## BaGe4O9 (P321), -0.8% biaxial strain in the (11-20) plane
HSE03 results
calculated min. direct gap: 4.975 eV

## ZrSn2S6 (P-3m1, no. 164), cell parameters taken from ZrSn2Se6
N12-SX results
calculated min. direct gap: 2.449 eV